Computed values

Formula, Case, Theory, Remark, "Rate coefficient for ionization by electron impact (Maxwell–Boltzmann distribution, k_BT_e = 2 eV) [m³/s]", "Rate coefficient for ionization by electron impact (Maxwell–Boltzmann distribution, k_BT_e = 3 eV) [m³/s]", "Rate coefficient for ionization by electron impact (Maxwell–Boltzmann distribution, k_BT_e = 5 eV) [m³/s]", "Rate coefficient for ionization by electron impact (Maxwell–Boltzmann distribution, k_BT_e = 10 eV) [m³/s]"
gaseous Sn(OMe)3, name: trimethoxotin, binary-encounter-Bethe (BEB) theory on G0W0 levels//ωB97X-D3(BJ), not checked against measurements, 4.4e-16, 3.6e-15, 2.4e-14, 1.2e-13
gaseous SeOBr, name: bromooxoselenium, binary-encounter-Bethe (BEB) theory on G0W0 levels//ωB97X-D3(BJ), not checked against measurements, 2.5e-16, 2.1e-15, 1.4e-14, 6.9e-14
gaseous AlMe2(CF3), name: dimethyl(trifluoromethyl)aluminium, binary-encounter-Bethe (BEB) theory on G0W0 levels//ωB97X-D3(BJ), not checked against measurements, 1.6e-16, 1.6e-15, 1.3e-14, 8.1e-14
gaseous SiF4(thf), name: tetrafluoro(tetrahydrofuran)silicon, binary-encounter-Bethe (BEB) theory on G0W0 levels//ωB97X-D3(BJ), not checked against measurements, 1.2e-16, 1.5e-15, 1.4e-14, 9.3e-14
gaseous VCl3(OSiMe3), name: trichloro(trimethylsiloxo)vanadium, binary-encounter-Bethe (BEB) theory on Hartree-Fock orbitals with an ωB97M-V threshold, not checked against measurements; its ionization threshold is unsure, 2.8e-16, 3e-15, 2.5e-14, 1.5e-13
gaseous GaMe(OMe)2, name: dimethoxo(methyl)gallium, binary-encounter-Bethe (BEB) theory on G0W0 levels//ωB97X-D3(BJ), not checked against measurements, 2.9e-16, 2.6e-15, 1.8e-14, 1e-13
gaseous TiCpF2, name: (cyclopentadienyl)difluorotitanium, binary-encounter-Bethe (BEB) theory on G0W0 levels//ωB97X-D3(BJ), not checked against measurements, 4.1e-16, 3.1e-15, 2e-14, 1.1e-13
gaseous TaMe2, name: dimethyltantalum, binary-encounter-Bethe (BEB) theory on G0W0 levels//ωB97X-D3(BJ), not checked against measurements, 2e-15, 8.9e-15, 3.7e-14, 1.3e-13